crystal & symmetry & functional & result \\
\hline
monoclinic WGdO4Cl & C2/m, monoclinic & DFT-r2SCAN & heat of formation -2.81 eV/atom \\
orthorhombic TcNb2Zr (015) & Immm, orthorhombic & DFT-r2SCAN & surface formation energy 2.49 J/m² \\
monoclinic Pd6S & P2_1/c, monoclinic & DFT-r2SCAN & total magnetic moment per atom 0.00 μB per atom \\
monoclinic V15ZrP64 & C2, monoclinic & DFT-r2SCAN & heat of formation -0.44 eV/atom \\